[PBEsol] SbVN2Cl2, sheet, +1.6% biaxial strain in its plane: density of states within about 0.2 eV of the Fermi energy = 0.342 states/eV per atom, strain energy Es = 2.676 meV atom⁻¹, mean in-plane 2D stress (positive = tensile) = 1.672 N/m
[SevenNet-0 (machine-learned potential)] K2SeBr6 (Fm-3m): ΔEf = -1.0 eV atom⁻¹
[PET-OMat-S (machine-learned potential)] Ti3IrSi4 (Pm): ΔEf = -0.6 eV atom⁻¹
[PBEsol] Sn5SSe2Te2 (Imm2): longest center-to-vertex distance in the S coordination polyhedron = 3.053 Å